DFT results

Crystal	Space group	Case	Method	Absorption edge at α = 10 μm⁻¹ [eV]	Optical reflectivity at a wavelength of 589 nm [%]	Refractive index n (λ = 589 nm)	Extinction coefficient at 589 nm	Refractive index n (λ = 193 nm)	Extinction coefficient at 193 nm	experimental value
AlCuBr$_4$	C2	-	r²SCAN	4.398	10.41	1.953	0.000	2.339	0.490	-
In$_6$TeO$_{12}$	R-3	S on the O site (S$_\text{O}$) (2-fold site), 4.17% S	mBJ	4.340	9.666	1.902	0.000	2.088	0.412	-
GaCuBr$_4$	C2	-	r²SCAN	2.724	13.88	2.188	0.013	2.094	0.338	-
SbAs$_5$S$_3$Se$_6$	Cm	-	HSE06+D3(BJ)	1.474	53.76	5.641	2.166	0.715	1.862	-
ordered CsNa$_{0.5}$Li$_{0.5}$GeF$_6$	C2	-	DD-r2SCANH	13.04	1.703	1.300	0.000	1.328	0.000	-
ScSbO$_4$	P2$_1$/c	-	r²SCAN	4.504	12.16	2.071	0.000	2.260	1.073	-
wurtzite-stannite ZnCu$_2$GeS$_4$	-	-	HSE	3.454	20.77	2.674	0.043	2.546	1.238	ZnCu2GeS4 (phase not stated): refractive index 2.65 (at 886 nm, at photon energy 1.4 eV)
wurtzite ZnO	-	-	GGA-PBEsol	2.336	14.53	2.161	0.349	2.067	0.542	refractive index 2.01 (approximate)
Zr$_2$Lu$_2$O$_7$ pyrochlore	-	-	r²SCAN	4.925	13.65	2.172	0.000	2.655	0.774	-
MgBa$_2$H$_6$	P-3m1	-	PBE0	4.958	11.63	2.035	0.000	2.503	1.237	-
SrTe$_3$	P-42$_1$m	-	r²SCAN	1.615	48.29	4.585	2.068	1.427	1.745	-
BaYAgTe3	Cmcm	-	GGA-PBEsol	2.133	36.55	4.009	0.428	1.400	1.902	-